Computed values

crystal & symmetry & case & method & remark & result \\
\hline
AgGaO2 & R-3m & on the lattice of AgInO2 & PET-OMat-S+D3(BJ) (machine-learned potential) & - & lowest optical phonon at the zone centre (negative if imaginary) 71.36 cm⁻¹ \\
NbOS & - & atomically thin sheet, biaxial strain ε$_∥$ = -1.2% & GGA-PBEsol & doubtful & work function 5.96 eV \\
orthorhombic La$_2$Al$_3$In & Pmm2, No. 25 & -1% equibiaxial strain in (001) & GGA-PBEsol & - & lattice constant a 3.785 Å; lattice constant b 4.645 Å; lattice constant c 8.190 Å; density 5.461 g/cm³; mean distance to the nearest neighbour 2.873 Å; shortest distance from In to its first shell of neighbours 2.727 Å \\
trigonal Ga$_6$AsN$_5$ & P31m, No. 157 & +1.2% equibiaxial strain in (0001) & GFN1-xTB (tight binding) & - & energy relative to the unstrained cell 2.374 meV/atom; mean in-plane stress, positive in tension 2.134 GPa \\
orthorhombic WRu$_2$IrO$_8$ & Imm2, No. 44 & at 10 gigapascals & revPBE & - & density of states within about 0.4 eV of the Fermi level 0.396 states/eV per atom \\
TlRbSn2I6 & P4/mmm & - & GGA-PBE & - & hole mass (harmonic mean over directions) 0.045 m_e \\
trigonal WMoN$_2$ & P$\bar{3}$m1, No. 164 & -2% equibiaxial strain in (0001) & GGA-PBE & - & volume 9.9 Å³ per atom \\
rhombohedral SbBiSe$_2$Te & R3m, No. 160 & - & r2SCAN+D3(BJ) & - & elastic constant C13 19.08 GPa; elastic constant C33 35.87 GPa; elastic constant C44 18.87 GPa; Poisson's ratio (Hill average) 0.243 \\